Computed values

hybrid DFT (HSE06) run on VNbO4 [C2/m], (001) surface, 6.2 Å film finished: electron affinity χ = 2.95 eV
DFT (PBEsol) run on RbIrTe2 [R-3m], (11-20) surface, 8.2 Å film finished: electron affinity χ = 3.13 eV
HISS run on RbLiBr2 (rubidium lithium bromide) [Immm], (100) surface, thickness t = 8.5 Å finished: electron affinity χ = 1.70 eV
DFT (LDA) run on Sn2Pb3S4Se [I4mm], (100) surface, thickness t = 8.3 Å finished: electron affinity χ = 3.85 eV
DFT (r2SCAN) run on BaCa3Se4 (barium calcium selenide) [P4/mmm], (110) surface, thickness t = 15.3 Å finished: electron affinity χ = 2.14 eV
rev-vdW-DF2 run on Ac2SiBr2 [P-3m1], sheet, 2 monolayers finished: electron affinity χ = 4.36 eV
DFT (LDA) run on IrPS3Se [C2/m], sheet, 1L finished: electron affinity χ = 4.44 eV
DFT (LDA) run on Bi2O2Se [C2/c], (001) surface, 8.6 Å film finished: electron affinity χ = 4.33 eV
LDA+U run on plutonium tribromide [Cmcm], sheet, 1L finished: electron affinity χ = 5.21 eV
hybrid DFT (HSE06) run on Ca3CrN3 (calcium chromium nitride) [Cmcm], (001) surface, thickness t = 7.5 Å finished: electron affinity χ = 2.16 eV
N12-SX run on KLi2F3 (potassium lithium fluoride) [I4/mmm], (100) surface, thickness t = 9.4 Å finished: electron affinity χ = 0.97 eV
DFT (PBEsol) run on MgPb2Sn2S5 [R3m], (11-20) surface, 6.0 Å film finished: electron affinity χ = 3.95 eV
DFT (LDA) run on Cd2HgTe3 (cadmium mercury telluride) [Imm2], (010) surface, thickness t = 13.8 Å finished: electron affinity χ = 4.42 eV
DFT (LDA) run on strontium peroxide [Cmcm], (100) surface, thickness t = 12.9 Å finished: electron affinity χ = 1.94 eV
HSEsol run on Pb2SnS3 (lead tin sulfide) [Pmmn], (001) surface, thickness t = 11.8 Å finished: electron affinity χ = 3.15 eV
HLE16 run on MgZn2Te3 (magnesium zinc telluride) [C2221], (110) surface, thickness t = 5.9 Å finished: electron affinity χ = 4.32 eV
hybrid DFT (HSE06) run on MoSeTe, Bi substituting for Te in a sheet, 1 in 12 finished: electron affinity χ = 4.69 eV
DFT (PBEsol) run on Rb2CuTaSe4 (rubidium copper tantalum selenide) [Fddd], (010) surface, thickness t = 10.4 Å finished: electron affinity χ = 3.27 eV
DFT (r2SCAN) run on Ti2Ru3Sb2 [R3m], (11-20) surface, 4.4 Å film finished: electron affinity χ = 4.01 eV
optB86b-vdW run on alpha-lithium azide, (010) surface, thickness t = 6.6 Å finished: electron affinity χ = 1.87 eV
DFT (PBEsol) run on Ba2BiI (barium bismuth iodide) [R-3m], (11-20) surface, thickness t = 12.6 Å finished: electron affinity χ = 2.68 eV
WC run on HfTeH2 [R3m], (11-20) surface, 10.6 Å film finished: electron affinity χ = 3.80 eV
r2SCAN+D3(BJ)-ATM run on IrBiSe (iridium bismuth selenide) [P213], (001) surface, thickness t = 9.4 Å finished: electron affinity χ = 4.57 eV
HISS run on AgNi2GaF8 (silver nickel gallium fluoride) [Cmmm], (100) surface, thickness t = 10.0 Å finished: electron affinity χ = 3.83 eV